Simulation summary

crystal & space group & system & functional & remark & result \\
\hline
cubic niobium(IV) carbide & Fm3̄m, no. 225 & migration of the Cu interstitial & HSE06 on r²SCAN geometries & not checked against measurements; a hybrid on so coarse a k-mesh is unreliable in a metal & barrier to long-range 3D migration 2.34 eV \\
orthorhombic titanium disilicide & Fddd, no. 70 & Si vacancy defect, a < b < c & RPBE & the same calculation in r2SCAN missed its lab check on diffusion in compounds & Em (∥ a) 0.42 eV; diffusion activation energy Q along the a axis, defect formation plus migration, stoichiometric composition at 300 °C 2.76 eV; Em along b 0.42 eV; b-axis diffusion activation energy, E_f + Em, stoichiometric crystal at 300 °C 2.76 eV; migration energy along the c axis 0.67 eV; c-axis diffusion activation energy Q, E_f + Em, stoichiometric composition at 300 °C 3.00 eV \\
Ni vacancy on Ni/Si-terminated δ-Ni2Si(001) & - & lowest-energy termination, no surface reconstruction & RPBE & the same calculation in r2SCAN missed its lab check on pure metals' adatoms; a lower path may exist; a lower form of the defect may exist; this ideal face wouldn't be stable in equilibrium & migration energy Em for motion across [010] 1.48 eV; effective diffusion barrier across [010], formation energy plus migration barrier, stoichiometric crystal at 300 °C 1.90 eV \\
diamond cubic Si & Fd-3m & K migration by the interstitial mechanism, path: the lowest for long-range travel, charge +1 & r²SCAN & - & diffusion barrier 1.46 eV \\
cubic titanium monocarbide & Fm3̄m, no. 225 & vacancy-assisted Si migration, occupying the C lattice site, associated with a missing C atom & r²SCAN & not checked against measurements; activation energies built on it missed their lab check & barrier to long-range 3D migration 2.20 eV; maximum saddle-point energy of the dopant-moving jumps, with the lowest dopant–vacancy pair as zero 1.51 eV \\
diamond (carbon) & - & migration of the Cl interstitial, path: the lowest for long-range travel, charge +1 & PBEsol & - & diffusion barrier 0.73 eV \\
diffusion of the Al self-interstitial along the coincidence interface of NiAl(110) with Si-terminated 3C-SiC(111) & - & 10:14 lattice match, 10.9° rotation, strains of 1.4% and -0.6% in SiC & r²SCAN & this method missed its lab check; an idealized interface; the defect's lowest form includes an antisite, and might come apart; a path might leave an antisite behind; may depend on the cell's width & migration barrier Em, [001] direction 1.93 eV; minimum migration barrier over directions, relative to the bulk value 1.04 eV; migration barrier in the easiest direction minus the bulk's, plus the segregation energy -2.75 eV \\
zircon-type hafnium orthosilicate & - & migration of the Cu interstitial, path: the lowest for long-range travel along one line, charge +2 & PBEsol & not checked against measurements & diffusion barrier 0.27 eV; migration volume (positive if pressure raises the barrier) 0.5 Å3 \\
Al3Ir & P63/mmc & interstitial Ir & PBEsol & the same calculation in r2SCAN missed its lab check on diffusion in compounds; a lower path may exist; may depend on the cell's size; may not be converged with the cell's size; the crystal distorts easily, so it may depend on the cell & migration barrier perpendicular to the c axis 1.01 eV; migration energy along the c axis 2.04 eV; activation energy for c-axis migration, measured from the lowest-lying metastable configuration on the path 1.60 eV \\
monoclinic hafnium zirconate & Pc, no. 7 & migration of the Co interstitial, an ordered alloy, path: the lowest for long-range travel along one line, charge 0 & HSE06 & not checked against measurements & diffusion barrier 1.74 eV \\
Os & P63/mmc & Cu migration by the vacancy mechanism, on Os's site, paired with a vacancy of Os & optB86b-vdW on r²SCAN geometries & not checked against measurements & in-plane migration barrier, (001) plane 2.75 eV; Em (3D), upper bound 2.87 eV; maximum saddle-point energy of the dopant-moving jumps, with the lowest dopant–vacancy pair as zero 1.23 eV; vacancy–solute binding energy, positive for attraction 0.32 eV \\
diffusion of the Mo vacancy along the coincidence interface of tetragonal MoSi2(110) with Ta-terminated WC-type TaN(0001) & - & 4:9 lattice match, 0.1° rotation, strains of 2.8% and 2.5% in TaN & RPBE & the same calculation in r2SCAN missed its lab check; an idealized interface & migration barrier Em, [1̄11] direction 3.56 eV; Ea for in-plane migration perpendicular to [1̄11] 3.56 eV; minimum migration barrier over directions, relative to the bulk value -1.77 eV; migration barrier in the easiest direction minus the bulk's, plus the segregation energy -3.91 eV \\
diffusion of the Si vacancy along the coincidence interface of tetragonal MoSi2(110) with Ti(0001) & - & 4:9 coincidence cell, rotation angle 0.1°, Ti strained by 2.8% and 2.5% & PBEsol & the same calculation in r2SCAN missed its lab check; an idealized interface & migration barrier Em, [1̄11] direction 2.00 eV; Ea for in-plane migration perpendicular to [1̄11] 2.00 eV; minimum migration barrier over directions, relative to the bulk value 1.42 eV; migration barrier in the easiest direction minus the bulk's, plus the segregation energy -0.26 eV \\
hexagonal vanadium mononitride & P6̄m2, no. 187 & vacancy-assisted Cu migration, occupying the V lattice site, associated with a missing V atom & HSE06 on r²SCAN geometries & not checked against measurements; a structure wasn't relaxed in its final electronic state; a hybrid on so coarse a k-mesh is unreliable in a metal; activation energies built on it missed their lab check & in-plane migration barrier, (001) plane 2.09 eV \\
metallic rhodium & - & migration of the B interstitial, path: the lowest for long-range travel & RPBE & - & diffusion barrier 2.05 eV \\
orthorhombic nickel monosilicide & Pnma, no. 62 & migration of the Ti interstitial, short axis b, intermediate axis a, long axis c & optB86b-vdW on r²SCAN geometries & not checked against measurements & activation energy for migration in the [010] direction 2.35 eV; in-plane migration barrier, (001) plane 2.35 eV; barrier to long-range 3D migration 2.39 eV; dissolution energy of Ti at the rate-limiting saddle point (reference: bulk titanium) 4.01 eV; E_int − E_min, with E_int for the true interstitial and E_min for the lowest-energy form, on a host site 1.36 eV; direct interstitial hopping barrier (no intermediate substitutional configuration) 1.04 eV \\